Task: estimate the r2SCAN result for the (001) surface of MgB2C2 (Cmce).
Answer: surface energy 1.65 J/m²

Task: estimate the r2SCAN result for the (321) surface of La4Rh3 (I-43d).
Answer: surface energy 0.93 J/m²

Task: estimate the r2SCAN result for monoclinic Bi1 K1 O2(010) surface (C2/c).
Answer: surface energy 0.20 J/m²

Task: estimate the r2SCAN result for the (310) surface of Ta4Nb4Ru (C2/m).
Answer: surface energy 2.51 J/m²

Task: estimate the r2SCAN+rVV10 result for cubic Bi12 Ir4 Sr1(100) surface (Im-3).
Answer: surface energy 0.80 J/m²

Task: estimate the r2SCAN result for cubic In1 Pd1 Sc2(110) surface (Fm-3m).
Answer: surface energy 1.05 J/m²

Task: estimate the RPBE result for the (010) surface of CuCd2InSe4 (Cm).
Answer: surface energy 0.16 J/m²

Q: What does r2SCAN give for stannite Cu2HgSiTe4(001) surface (remark: may be polar)?
A: The surface energy is 0.78 J/m².

Q: What does r2SCAN give for the (11-23) surface of CaMg3(CO3)4 (R32)?
A: The surface energy is 0.77 J/m².

Task: estimate the r2SCAN result for triclinic Ag1 Ga1 S5 Zn3(011) surface (P1).
Answer: surface energy 0.38 J/m²

Task: estimate the r2SCAN+rVV10 result for cubic Na8 Sb4 Sn1(111) surface (Fd-3m) (another termination) (remark: may be polar).
Answer: surface energy 0.33 J/m²

Task: estimate the r2SCAN result for the (116) surface of TiPt7 (I4/mmm).
Answer: surface energy 1.95 J/m²

Task: estimate the r2SCAN+rVV10 result for the (1-10) surface of CoIn3Al8Sb12 (P1).
Answer: surface energy 0.82 J/m²

Task: estimate the r2SCAN result for orthorhombic Hf1 S4 Sr2(201) surface (Pbam).
Answer: surface energy 0.39 J/m²

Task: estimate the r2SCAN+rVV10 result for hexagonal Nb1 P1(10-11) surface (P-6m2).
Answer: surface energy 2.46 J/m²

Task: estimate the r2SCAN+D4 result for the (0001) surface of Bi2SbTe3 (P-3m1).
Answer: surface energy 0.13 J/m²